DFT results

[PBEsol] monoclinic PbCdSn₂Se₄ (P2/m) (remark: without LO-TO splitting): highest optical phonon frequency at Γ = 152 cm-1
[PBEsol] YMoSn (P4/nmm) (remark: without LO-TO splitting): highest optical phonon frequency at Γ = 229 cm-1
[r2SCAN] monoclinic LaGaSe₂ (P2₁), under 1 GPa (remark: without LO-TO splitting): highest optical phonon frequency at Γ = 226 cm-1
[PBEsol] rhombohedral CaB₂HfO₆ (R-3c) (remark: without LO-TO splitting): highest optical phonon frequency at Γ = 1238 cm-1
[PBEsol] Sr2CdO2ClBr (I4mm), on the lattice of Sr2ZnO2ClBr (remark: without LO-TO splitting): highest optical phonon frequency at Γ = 747 cm-1
[PBEsol] TiIrZnAl (F-43m) (remark: without LO-TO splitting): highest optical phonon frequency at Γ = 296 cm-1
[r2SCAN+D3(BJ)] trigonal InGeBiS (P3m1) (remark: without LO-TO splitting): highest optical phonon frequency at Γ = 258 cm-1
[PBEsol] HgZnSe2 (I-42d) (remark: without LO-TO splitting): highest optical phonon frequency at Γ = 218 cm-1
[PBEsol] tetragonal AuAg₂Sn (P4/mmm) (remark: without LO-TO splitting): highest optical phonon frequency at Γ = 149 cm-1
[r2SCAN+D3(BJ)] rhombohedral VSn₂S₆ (R-3) (remark: without LO-TO splitting): highest optical phonon frequency at Γ = 325 cm-1
[r2SCAN] orthorhombic Hf₂VIrO₈ (Cmm2) (remark: without LO-TO splitting): highest optical phonon frequency at Γ = 807 cm-1
[PBEsol] tetragonal Cs₂KMoBrF₅ (I4mm) (remark: without LO-TO splitting): highest optical phonon frequency at Γ = 477 cm-1